formula & case & theory & remark & imaginary vibrational frequency of C in the fixed host (lowest of three modes) [cm⁻¹] & vibrational frequency of C in the fixed host (middle of three modes) [cm⁻¹] & vibrational frequency of C in the fixed host (highest of three modes) [cm⁻¹] \\
\hline
an extra C atom in amorphous Mo2C & in one cell, at the highest saddle of the easiest endless path, with nearby atoms C 1.41, Mo 2.05, Mo 2.07, Mo 2.08, Mo 2.60 Å away & r2SCAN & a learned potential made the glass & 229 & 671 & 856 \\